Calculated properties

GaN covered by amorphous Ca<sub>2</sub>Sm<sub>2</sub>O<sub>5</sub>
functional: DFT (r2SCAN)
remark: a learned potential made the glass
gate insulator density ρ<sub>ins</sub>: 5.015 g cm⁻³
gate dielectric optical permittivity ε<sub>opt</sub>: 3.541

interface between W(110) and RuO<sub>2</sub>(110)
functional: r²SCAN+rVV10
separation between the metal and substrate slabs: 1.25 Å

InSe/HfS<sub>2</sub> bilayer
functional: r²SCAN+rVV10 with HSE06 band edges
remark: this method failed a lab check: barrier for holes
band offset VBM(HfS<sub>2</sub>) − VBM(InSe): -0.389 eV

tetragonal WSi<sub>2</sub>(001) contact on rhombohedral BaTiF<sub>6</sub>(10-10)
functional: r²SCAN+rVV10 with HSE06 band edges
remark: this method failed a lab check: a barrier's change between two metals on one substrate
Schottky barrier to the conduction band: 0.56 eV
Schottky barrier to the valence band: 6.08 eV